Calculated properties

monoclinic AlGaPAs [Cm, monoclinic]
functional: r²SCANh
remark: doubtful: it includes the strain energy of another functional's geometry
alloy formation enthalpy from the P3m1 parent compounds Ga2PAs and Al2PAs: 6.208 meV per atom